According to LDA, N-site H (HN) in rocksalt zirconium nitride (#225) (1/16 substitution) (remark: doubtful: it includes the strain energy of another functional's geometry) has a substitution energy of 3.46 eV.
According to HSE06, neutral H at an interstitial site (H_{i}) in YHfSb (#129) (24-atom supercell, elemental reference states) (remark: doubtful: it includes the strain energy of another functional's geometry) has a formation enthalpy of -0.70 eV.
According to PBEsol+D3, the (311) surface of purple plague (AuAl2) (Fm-3m) (5.4 Å film) (remark: doubtful: it includes the strain energy of another functional's geometry) has a surface energy of 1.84 J/m2.
According to HSE12s, a neutral Al-on-In antisite in Mg9In2Al (P4/mmm) (48-atom cell) has a density of states within about 0.4 eV of the Fermi energy of 0.360 states/eV per atom.
According to PBEsol, TiMoN (P4/nmm) has a K_0 of 266 GPa.
At the PBEsol level, a neutral N self-interstitial (N_{i}) in Ti3GeN (#63) (30-atom supercell, elemental reference states) shows a formation enthalpy of 0.04 eV.
According to HSE06, the (10-10) surface of AgCrTe2 (R-3m) (4.5 Å film) has a total magnetic moment per atom of 0.81 μB per atom.
According to GAM, Ta2RuSi2 (C2/m) has a density of states within about 0.4 eV of the Fermi energy of 0.464 states/eV per atom.
At the r2SCAN level, the (0 1 0) facet of La6Ag5Al (#65) (8.0 Å slab) shows an average nearest-neighbor distance of 3.184 angstrom, a slab thickness d between the centres of the outermost atoms of 5.264 angstrom and a closest atom–atom distance of 3.105 angstrom.
At the PBEsol+DMFT level, CsFeI2Br (C2/m) shows a largest long-lived d-shell local moment in the paramagnetic state of 3.825 Bohr magnetons and a largest instantaneous d-shell magnetic moment of 3.851 Bohr magnetons.
At the HSE06 level, a neutral missing B atom (VB) (8-fold site) in Ti3AlB4 (#47) (32-atom supercell, elemental reference states) (remark: doubtful: it includes the strain energy of another functional's geometry) shows a formation enthalpy of 3.07 eV.
At the LDA level, the (11-20) facet of SrAuP (#187) (6.4 Å slab) shows an E_vac − E_F of 3.59 eV.